Calculated properties

crystal, space group, system, method, remark, result
"freestanding (010)-oriented Hf0.5Zr0.5O2 thin film 6 cation layers thick, cut from the ferroelectric orthorhombic Pca2_1 phase", -, "polarization along c, alternating Hf/Zr cation planes, biaxially strained by -3%, bare surfaces", HSE06 on r2SCAN+rVV10 geometries, not checked against measurements, "surface energy (mean of both faces, relative to the equally strained crystal) 1.82 J/m2; energy relative to the bulk monoclinic (P21/c) phase without strain 621.4 meV per cation; energy of the equally strained crystal that it was cut from relative to the bulk monoclinic (P21/c) phase without strain 149.2 meV per cation; magnitude of the difference between its faces' vacuum levels 0.00 eV"
gas-phase dissociation EtOH → CH3CHOH + H, -, parent molecule: ethanol, CCSD(T)//ωB97X-D3(BJ), not checked against measurements, bond dissociation energy at 0 K 4.02 eV
Σ = 3 asymmetrical [1-10] tilt boundary (110)/(114) in b.c.c. niobium, -, -, r²SCAN, -, "radius of the largest interstitial hole, to the nearest nucleus 2.03 Å"
gas-phase dissociative electron attachment e⁻ + TiCp2Me → TiCp2 + CH3⁻, -, -, B2GP-PLYP-D3(BJ)//ωB97X-D3(BJ), not checked against measurements, thermochemical threshold energy at 0 K 2.22 eV
Al3Ti, I4/mmm, "randomly placed Ti vacancies, D022 structure, 12.0 per 100 lattice sites, or 48% of the Ti sites", GGA-PBEsol, "many defects may have changed form on relaxing; a cell changed shape, which a film might not allow", typical distance from Ti to the nearest Ti 3.79 Å; typical distance from Ti to the nearest Al 2.71 Å; typical distance from Al to the nearest Al 2.70 Å
gas-phase ion-pair formation e⁻ + B(NHMe)3 → B(NHMe)2⁺ + NHMe⁻ + e⁻, -, -, ωB97M-V//ωB97X-D3(BJ), not checked against measurements, thermochemical threshold energy at 0 K 9.97 eV
hydroxyl-covered monoclinic HfO2(-111) with OH densities of 2.3 nm⁻² (terminal) and 2.3 nm⁻² (bridging), -, "Sn atom (in C8H25N4Sn; bonded to 4 N, and to 2 O of the surface) of reacted Sn(NMe2)4 (turned into C8H25N4Sn (with H from the slab, on Hf and O)), coverage 0.76 × 10¹⁴ cm⁻²", r2SCAN+rVV10, other products may be lower, shortest bond length Sn-N 2.07 Å; longest bond length Sn-N 2.47 Å; shortest bond length Sn-O (to the surface) 2.10 Å; longest bond length Sn-O (to the surface) 2.23 Å; height above the adsorbate-free surface's top heavy atom 1.1 Å
gas-phase reaction AsH2(OSiMe3) → AsH2 + OSiMe3, -, -, a collision-limit estimate on ωB97M(2)//PBE0-D3(BJ), not checked against measurements, log10 of an upper bound on the high-pressure rate constant in s⁻¹ (200 °C) -19.3; log10 of an upper bound on the high-pressure rate constant in s⁻¹ (300 °C) -12.7; log10 of an upper bound on the high-pressure rate constant in s⁻¹ (400 °C) -8.1
shorted ferroelectric capacitor with P4mm KNbO3(001) meeting the terminal Ru plane of RuAl(001) at both interfaces, -, "17 cation planes thick, ending in NbO2, CsCl-type RuAl strained to fit the film, abrupt single-domain model, at the interface that the polarization points away from", r2SCAN+rVV10, not checked against measurements; the electrode is strained by up to 5.8%, areal density of contacts from the film's O to the electrode's Ru 12.7 per nm²; shortest length of contacts from the film's O to the electrode's Ru 2.08 Å; mean length of contacts from the film's O to the electrode's Ru 2.08 Å; areal density of contacts from the film's Nb to the electrode's Ru 25.4 per nm²; shortest length of contacts from the film's Nb to the electrode's Ru 2.89 Å; mean length of contacts from the film's Nb to the electrode's Ru 2.89 Å
amorphous Si3N4, -, "reaction Si-N + HF → Si-F + H-N of one molecule with one Si-N bond, lowest found in a search over such bonds", rev-vdW-DF2 on r2SCAN+rVV10 geometries, "barely checked against measurements; a learned potential made the glass; probably about 0.2 eV too low, to judge by coupled cluster on molecules; the molecule may have easier ways to react; the attacked bond doesn't fully break", transition-state energy (relative to the free gas and the empty glass) -0.23 eV
"Cl-doped Cu(100) (one substitutional dopant, site 3.6 Å below the surface)", -, -, r2SCAN+rVV10 on rescaled rev-vdW-DF2 geometries, the same calculation in rev-vdW-DF2 missed its lab check on pure metals, "substitution energy (Cl taken from gaseous HCl minus ½ H2, Cu returned to solid Cu) 2.52 eV; segregation energy (from the like site 5.4 Å deep, negative if this site is favored) 0.14 eV"
hydrogen-terminated silicon (100)-(2×1) with one hydrogen atom at each end of every dimer, -, "band of the antisymmetric C-H stretch of CH3 bonded to N (the lower in wavenumber of 2 such; 5 modes per cell) at the reacting site after the step Si-H* + Hf(NEtMe)4 → Si-Hf(NEtMe)3* + HNEtMe, 1.2 nm² supercell", r2SCAN+rVV10, the product may have lower forms, harmonic wavenumber of the band's lowest mode 2986 cm-1; harmonic wavenumber of the band's highest mode 3022 cm-1
am-Al2O3 with a surface OH concentration of 7.2 per nm², -, "S atom (in a molecule with no bond to the surface; bonded to H and C) of intact adsorbed PhSH, coverage 0.90 × 10¹⁴ cm⁻²", HSE06 ΔSCF on r2SCAN+rVV10 geometries, "its lab check passed, but had no case like this; one small patch, and a learned potential made the glass; the surface is metastable, as it has a lower form", "core-level S 2p3/2 binding energy (from the vacuum level of the adsorbate-free surface, calibrated to one measured line) 169.58 eV"
gas-phase dissociative electron attachment e⁻ + AlCl2(OiPr) → AlCl2⁻ + OiPr, -, -, PBE0-D3(BJ)//ωB97X-D3(BJ), not checked against measurements, thermochemical threshold energy at 0 K 2.40 eV
B2 ZrRu, Pm-3m, r2SCAN structure, r2SCAN+SOC + Boltzmann transport with a constant mean free path, not checked against measurements, "transverse orbital magnetoresistance Δρ/ρ (averaged over three axes, with field times mean free path at 100 T nm) 0.86 %; transverse orbital magnetoresistance Δρ/ρ (averaged over three axes, with field times mean free path at 1000 T nm) 36 %; longitudinal orbital magnetoresistance Δρ/ρ (averaged over three axes, with field times mean free path at 100 T nm) 0.051 %; longitudinal orbital magnetoresistance Δρ/ρ (averaged over three axes, with field times mean free path at 1000 T nm) 1.0 %"
pristine surface of amorphous InGaZnO4, -, "surface Zn atom (bonded to 3 O, and to O of the adsorbate; 1.6 Å below the adsorbate-free surface's top heavy atom) beside intact adsorbed W(CO)6, coverage 0.86 × 10¹⁴ cm⁻²", r2SCAN ΔSCF on r2SCAN+rVV10 geometries, "its lab check passed, but had no case like this; one small patch, and a learned potential made the glass; its calibration, in a metal, may not carry over; a bond of the surface opens", "core-level Zn 2p3/2 binding energy (from the vacuum level of the adsorbate-free surface, calibrated to one measured line) 1027.46 eV"
gas-phase dissociative ionization e⁻ + Ir(hfac)(C2H4)2 → Ir(hfac)(C2H4)⁺ + C2H4 + 2 e⁻, -, hfac: hexafluoroacetylacetonato, PBE0-D3(BJ)//ωB97X-D3(BJ), not checked against measurements, thermochemical threshold energy at 0 K 10.12 eV
intermetallic NiAl, #221, "unsupported nanowire of diameter 0.47 nm with its axis along [110], made, 6 atoms per unit cell, composition Al3Ni3", r²SCAN, "magnetic here, unlike the bulk, perhaps spuriously; functionals differ widely on its moments; its moments gain little, and may vanish with more k-points", density of states at the Fermi level 0.467 states/(eV atom)
the gas-phase dissociation AuCl(CNMe) → Au(CNMe) + Cl, -, CNMe: methyl isocyanide, ωB97M-V//ωB97X-D3(BJ), not checked against measurements, bond dissociation energy at 0 K 4.80 eV
amorphous oxide with a metal composition of In:Ga:Zn = 2:1:1, -, "O atom (bonded to 3 In and 1 Zn at 1.96 to 2.31 Å), quenched, defect-free, sample ID 6", r²SCAN, such values missed their lab check; a learned potential made the glass, quadrupole coupling C_Q of ¹⁷O 0.88 MHz; field-gradient asymmetry η 0.49
amorphous In-Zn mixed oxide with a molar In-to-Zn ratio of 1:3, -, "O atom (bonded to 1 In and 3 Zn; 3.99 Å from the defect) at interstitial H (charge -1; as H on metal; nearest metals Zn at 1.7 Å, Zn at 1.7 Å, In at 2.6 Å, Zn at 2.8 Å and Zn at 3.0 Å)", r²SCAN, such values missed their lab check; a learned potential made the glass; usually not the lowest form at this charge; includes a lasting rearrangement of the glass, quadrupole coupling C_Q of ¹⁷O -1.27 MHz; field-gradient asymmetry η 0.83
clean C54-TiSi2(001), -, "C atom (in C4H10Ga; bonded to 2 H, C and Ga, and to Ti of the surface) of reacted GaEt3 (split into C4H10Ga (on Si and Ti) and C2H5 (on Si and Ti)), coverage 0.64 × 10¹⁴ cm⁻²", RPBE ΔSCF on r2SCAN+rVV10 geometries, "its lab check passed, but had no case like this; the thin slab distorts; the surface is metastable, as it has a lower form; other products may be lower", "core-level C 1s binding energy (from the Fermi level, calibrated to one measured line) 284.59 eV"
clean NiSi(010) slab (Miller indices referred to the Pnma cell with b shortest), -, "O atom (bonded to H and C, and to Si of the surface) of intact adsorbed EtOH, coverage 0.89 × 10¹⁴ cm⁻²", RPBE ΔSCF on r2SCAN+rVV10 geometries, "its lab check passed, but had no case like this; the thin slab distorts; the surface is metastable, as it has a lower form", "core-level O 1s binding energy (from the Fermi level, calibrated to one measured line) 533.83 eV"
4H-SiC, #186, "Cl_C, 4H polytype, charge 0, spin 1/2, on the hexagonal site of C, about Cs symmetry, nucleus: Si with 4 C at 1.88 to 1.91 Å and 1 Si at 2.64 Å, 2.64 Å from the atom with the most spin, mean of 2 alike", DD-PBE0 on HSE06 geometries, -, net spin on the atom (in its Voronoi cell) 0.057 electrons